Calculated properties

Crystal & Space group & Method & Result \\
\hline
lead(II) fluoride & P4/nmm, tetragonal & DFT-PBE & net moment 0.0 μB per atom \\
LaNi$_{5}$Si$_{2}$P & Cmcm, orthorhombic & DFT-r2SCAN & energy of formation -0.8 eV per atom \\